Simulation summary

Compound; Symmetry; System; Functional; Remark; Result
a Si dangling bond (backed by two Si and one O) near the interface of Al2O3 on Si(001); -; 0.6 Å into the Si from interface 1, the upper (001) face of Si against Al2O3, total charge 0, reaction: Si-H + H2O → Si-OH + H2; HISS; "one path at one site in one model; not checked against measurements"; "forward barrier 1.42 eV; reverse barrier 1.34 eV; reaction energy (final less initial state) 0.08 eV"
otherwise H-covered Si(001)-2×1; -; band of the symmetric Si-H stretch of SiH2 bonded to two Si (one mode per cell) at the reacting site after the step Si2H6(g) → Si2H5* + H* (at the two atoms of one dimer (bare Si and bare Si)), 2.4 nm² cell; r2SCAN+rVV10; the product may have lower forms; "harmonic wavenumber 2169 cm-1; anharmonic wavenumber (Morse estimate) 2090 cm-1; harmonic wavenumber with D in place of H 1553 cm-1"
AlN (wurtzite), Sc content 41.7% of all cation sites, Sc in alternate (0001) layers only; -; stress-free, Al28Sc20N48 cell, uniform polarization reversal through the layered hexagonal structure; LDA; not checked against measurements; "switching barrier 42.7 meV per formula unit; energy of the reversed state relative to the start, with the dopants left in place 0.0 meV per formula unit"
monoclinic hafnia; P2_1/c, #14; point defect Zr_Hf, net spin 0 μB at charge 0 and 1 μB at charge -1; HSE06; such values missed their lab check; "relaxation energy (charge 0, from the geometry of charge -1) 0.89 eV; Huang Rhys factor (charge 0, from the geometry of charge -1) 19; effective phonon energy (charge 0, along the 0/-1 configuration coordinate) 40 meV; effective phonon energy (charge -1, along the 0/-1 configuration coordinate) 35 meV"
β-Ga2O3; C2/m; Ge on Ga's site next to a vacancy of Ga, charge -2, on the Ga site with 4 O at 1.84 to 1.87 Å, atom: O with 2 Ga at 1.84 to 1.93 Å and 1 Ge at 1.94 Å, 1.8 Å from the defect; HSE06 ΔSCF on r2SCAN geometries; such values missed their lab check; "core-level O 1s binding-energy shift (relative to the same site in the perfect crystal) -1.03 eV; core-level O 1s binding-energy shift (relative to the mean over O's sites in the perfect crystal) -0.90 eV"
zincblende GeSi; F-43m, #216; point defect Pd_i, in the growth that favours it most, with chemical potentials relative to the elements of -1.02 eV for Pd; r2SCAN with HSE06 band edges; "a lower state may be missing; not checked against measurements"; "formation energy with Fermi level at valence band top (charge 0) 1.98 eV; formation energy with Fermi level in mid gap 1.98 eV"
pristine (0001) facet of α-phase Al2O3; -; As atom (bonded to 3 H, and to Al of the surface) of intact adsorbed AsH3, coverage 0.73 per nm²; PBEsol ΔSCF on r2SCAN+rVV10 geometries; "its lab check passed, but had no case like this; its calibration, in a metal, may not carry over"; core-level As 3d5/2 binding energy (from the vacuum level of the adsorbate-free surface, calibrated to one measured line) 49.35 eV
bare Mo(110); -; "reaction Mo(CO)6 → Mo(CO)6* (between the inhibitors) at a full inhibitor layer of 2,2,6,6-tetramethyl-3,5-heptanedione (enol) (bound by Hthd → C11H19O2* + ½ H2; 1.3 per nm²), 1.54 nm² cell"; r2SCAN+rVV10; not checked against measurements; reaction energy (from the separated reactants to the adsorbed products) -4.47 eV